According to r2SCAN meta-GGA, Rh₂BeSi (Fm3̄m) has a centre of the filled Rh d states of -4.09 eV.